Computed values

BNH2 in P4_32_12, at 2 GPa by r2SCAN+D3(BJ) => frequency of the lowest Γ-point optical mode (negative values denote imaginary frequencies) 67.51 cm^-1
WCo5 in Cmmm by DFT (PBEsol) => DOS near E_F (about ±0.2 eV) 1.270 states/eV per atom, spin polarization around the Fermi energy -25.30 %, G_Hill 135.9 GPa, modulus of elasticity (Hill average) 347.7 GPa, max. atomic spin moment m_s 1.027 μ_B, isotropic Poisson ratio (VRH) 0.280
C46H54Si2 in P-1 by r2SCAN+D3(BJ) (remark: doubtful: the cell isn't fully relaxed; without LO-TO splitting) => maximum zone-center phonon frequency (no LO-TO splitting) 3218 cm^-1
TaCoAgAl in F-43m by MACE-MPA-0 (machine-learned potential) => ΔE_f 0.0 eV per atom